Formula; Space group; System; Method; Result
PtNa2H6; Fm-3m; -; r²SCAN; static dielectric constant 6.7
beta-GeS2; -; CB electrons; HSE06; "Seebeck coefficient at 300 K (doping 1e+18 per cm³) -540 μV/K; Seebeck coefficient at 300 K (doping 1e+19 per cm³) -343 μV/K; Seebeck coefficient at 300 K (doping 1e+20 per cm³) -154 μV/K; Seebeck coefficient at 300 K (doping 1e+21 per cm³) -7 μV/K"
Cd2CaSb2; P-3m1; -; HSE06 + spin-orbit coupling; "undoped Seebeck coefficient (a, 300 K) -325 μV/K; undoped Seebeck coefficient (a, 600 K) -312 μV/K; undoped Seebeck coefficient (a, 900 K) -250 μV/K; undoped Seebeck coefficient (c, 300 K) 364 μV/K; undoped Seebeck coefficient (c, 600 K) 341 μV/K; undoped Seebeck coefficient (c, 900 K) 273 μV/K"
CuScSnS4; Imma; -; r²SCAN; "rms displacement at 298 K (Cu, a) 0.130 Å; rms displacement at 298 K (Cu, b) 0.104 Å; rms displacement at 298 K (Cu, c) 0.113 Å; rms displacement at 298 K (Sc, a) 0.090 Å; rms displacement at 298 K (Sc, b) 0.098 Å; rms displacement at 298 K (Sc, c) 0.100 Å"